Computed values

crystal	symmetry	case	method	result
rhombohedral ScBiGe2Te6	R3, rhombohedral	temperature: 600, bands: hse06, carriers: electrons, doping: 19	AMSET without the carriers' screening of phonons (r2SCAN's bands fitted to HSE06's, with spin-orbit coupling)	Seebeck coefficient with 10¹⁹ electrons per cm³ at 600 K by AMSET -428 μV/K; peak power factor with electrons at 600 K by AMSET 9.9 μW/(cm K²); peak power factor with electrons at 600 K by AMSET along the best axis 13.9 μW/(cm K²); ratio of the best axis's peak power factor with electrons at 600 K by AMSET to the worst axis's at that doping 7.0; peak figure of merit with electrons at 600 K for an assumed lattice 0.48
monoclinic Cd2YBaLi2NaSb4	P21/m, monoclinic	temperature: 600, bands: hse06, carriers: electrons, doping: 19	AMSET without the carriers' screening of phonons (r2SCAN's bands fitted to HSE06's, with spin-orbit coupling)	Seebeck coefficient with 10¹⁹ electrons per cm³ at 600 K by AMSET -371 μV/K; peak power factor with electrons at 600 K by AMSET 14.1 μW/(cm K²); peak power factor with electrons at 600 K by AMSET along the best axis 21.0 μW/(cm K²); ratio of the best axis's peak power factor with electrons at 600 K by AMSET to the worst axis's at that doping 8.7; peak figure of merit with electrons at 600 K for an assumed lattice 0.58
chalcopyrite InAgTe2	-	temperature: 600, bands: hse06, carriers: electrons, doping: 19	AMSET without the carriers' screening of phonons (r2SCAN's bands fitted to HSE06's, with spin-orbit coupling)	Seebeck coefficient with 10¹⁹ electrons per cm³ at 600 K by AMSET -115 μV/K
cubic TaAg3Te4	P-43m, cubic	temperature: 600, bands: hse06, carriers: electrons, doping: 19	AMSET without the carriers' screening of phonons (r2SCAN's bands fitted to HSE06's, with spin-orbit coupling)	Seebeck coefficient with 10¹⁹ electrons per cm³ at 600 K by AMSET -506 μV/K; peak power factor with electrons at 600 K by AMSET 15.4 μW/(cm K²); peak power factor with electrons at 600 K by AMSET along the best axis 15.4 μW/(cm K²); ratio of the best axis's peak power factor with electrons at 600 K by AMSET to the worst axis's at that doping 1.0; peak figure of merit with electrons at 600 K for an assumed lattice 0.74